Computed values

Compound; Space group; Case; Method; Remark; Result
one Cs atom on a free-standing pristine TaS2 monolayer with the trigonal prismatic 1H structure; -; -; RPBE on rev-vdW-DF2 geometries; not checked against measurements; barrier to pass through the sheet from where it lands 12.94 eV
the gas-phase reaction SbH2(nPr) → SbH3 + propene; -; -; PBE0-D3(BJ); -; "magnitude of the transition state's imaginary frequency 989 cm-1; C-H distance in the transition state (breaking bond) 1.360 Å; Sb-C distance in the transition state (breaking bond) 2.869 Å; Sb-H distance in the transition state (forming bond) 1.950 Å"
zinc-blende GaP; F-43m; interstitial Ta; DFT-r2SCAN; this charge state isn't settled; "distance from the Ta atom to its nearest neighbour, P (charge +4) 2.37 Å; distance from the Ta atom to its nearest neighbour, Ga (charge +2) 2.59 Å; distance from the Ta atom to its nearest neighbour, Ga (charge +1) 2.51 Å; distance from the Ta atom to its nearest neighbour, Ga (charge 0) 2.49 Å; distance from the Ta atom to its nearest neighbour, Ga (charge -1) 2.48 Å"
otherwise H-covered GaN(0001); -; reaction SiH2(g) + NH2* → NH(SiH3)* (insertion in a surface bond) at a surface Ga atom, H on three top atoms in four, a neighbouring Ga bears H, 1.05 nm² cell; rev-vdW-DF2//r²SCAN+rVV10; "not checked against measurements; a higher saddle may lie on the way; a structure isn't fully relaxed; the surface rearranged as it relaxed"; transition-state energy (relative to the separated reactants) -0.59 eV
wurtzite GaN alloyed with Zn and Ge at 16.7% and 16.7% of the cation sites, respectively; -; zero pressure, one Ga32Zn8Ge8N48 SQS, single-domain state; DFT (LDA); not checked against measurements; "piezoelectric constant e33 0.75 C/m²; piezoelectric constant e31 -0.44 C/m²; piezoelectric constant e15 -0.31 C/m²; piezoelectric constant e31,f of a clamped film -0.64 C/m²"
gas-phase reaction BiH2(OtBu) → BiH2(OH) + Me2C=CH2; -; -; transition-state theory on PBE0-D3(BJ); not checked against measurements; "log10 of the high-pressure rate constant in s⁻¹ (200 °C) -11.5; log10 of the high-pressure rate constant in s⁻¹ (300 °C) -7.1; log10 of the high-pressure rate constant in s⁻¹ (400 °C) -4.0"
bare Mo(110) slab; -; "bis(acetylacetonato)dioxomolybdenum adsorbed on a full inhibitor layer of butanethiol (bound by BuSH → C4H9S* + ½ H2; 5.9 per nm²), surface cell area 1.54 nm²"; r²SCAN+rVV10; -; "shortest distance from the molecule's O to an inhibitor's H 2.29 Å; height of the precursor's Mo above the undisturbed layer's top heavy atom 2.8 Å; net Bader charge of the adsorbed molecule -0.27 e"
coherently strained W on Al(111); -; -; r²SCAN+rVV10; -; "lower principal misfit strain (positive if stretched) (against its own bcc (110)) -10.8 %; higher principal misfit strain (positive if stretched) (against its own bcc (110)) 9.3 %; biaxial misfit strain (positive if stretched) (against fcc (111) at the same volume per atom) 0.2 %"
amorphous InGaZnO_x (In/Ga/Zn molar ratio 10/1/1); -; "O atom (of a hydroxyl; neighbours In at 2.18 Å (which has 5 O), In at 2.19 Å (5 O); H at 0.982 Å; 0.98 Å from the defect) at interstitial H (charge +1; as a hydroxyl; nearest metals In at 2.6 Å, In at 2.6 Å, In at 3.0 Å, In at 3.1 Å and In at 3.2 Å), 1 eV smearing, energy calibration from the experimental ZnO peak position"; LAK with a full core hole on r²SCAN geometries; "such values missed their lab check; a learned potential made the glass; includes a lasting rearrangement of the glass"; "onset of the O K-edge absorption (where the cross-section reaches 0.25 Mb) 532.92 eV; centroid of the O K-edge absorption (over 528 to 548 eV) 539.13 eV; peak energy of the O K-edge absorption (1st of 2 peaks) 536.8 eV; peak energy of the O K-edge absorption (2nd of 2 peaks) 539.2 eV"
ionizing collision of an electron with a free CHBr3 molecule producing CBr3 + H⁺ + 2e; -; -; CCSD(T)//ωB97X-D3(BJ); -; thermochemical threshold energy at 0 K 17.57 eV
amorphous SiO2 with 4.1 OH per nm²; -; "reaction O-H* + HfCp2Cl2 → O-Hf(C5H5)2Cl* + HCl (HfCp2Cl2 = dichlorobis(cyclopentadienyl)hafnium) at a full inhibitor layer of (dimethylamino)trimethylsilane (bound by SiMe3(NMe2) + H* → SiC3H9* + C2H7N; 2.8 per nm²), less one molecule per cell,, 1.45 nm² cell"; optB88-vdW//r²SCAN+rVV10; "not checked against measurements; one patch of a glass that a learned potential made; the slab has a lower form"; "transition-state energy (relative to the separated reactants) 0.42 eV; activation barrier (from the adsorbed state) 1.54 eV; shift of the transition-state energy by the inhibitor (inhibited less uninhibited surface, each at its best site) 0.96 eV; reaction energy (from the separated reactants to the adsorbed products) 0.33 eV; reaction energy (from the separated reactants to the separated products) 0.74 eV"
adsorbed SiICH3 on the silicon-terminated (210) surface of TiSi (indexed with b < c < a); -; -; optB88-vdW//rev-vdW-DF2; "the same calculation in rev-vdW-DF2 missed its lab check; some starts fell apart, so it may be short-lived"; formation energy (against CH4(g), SiH4(g), HI(g) and H2(g)) -1.55 eV